According to PBEsol on HSE06 geometries, B on C's site next to interstitial H in 3C-SiC [F-43m] (3C polytype, charge +1, spin 1/2, about C2v symmetry, nucleus: C with 4 Si at 1.88 to 1.90 Å, 3.1 Å from the atom with the most spin, mean of 2 alike) (remark: probably depends on the cell's size) has an isotropic ¹³C hyperfine coupling a of 4.85 MHz, an axial ¹³C hyperfine coupling b (A∥ = a + 2b) of 5.75 MHz and a net spin on the atom (in its Voronoi cell) of 0.053 electrons.

At the r²SCAN level, an O atom (bonded to 3 Ga; 3.07 Å from the defect) at interstitial H (charge -1; as H on metal; nearest metals Ga at 1.5 Å, Ga at 2.6 Å, Ga at 3.4 Å, Ga at 3.4 Å and Ga at 3.5 Å) in non-crystalline Ga2O3 (remark: such values missed their lab check; a learned potential made the glass; usually not the lowest form at this charge) shows a quadrupole coupling C_Q of ¹⁷O of 6.12 MHz and a field-gradient asymmetry η of 0.29.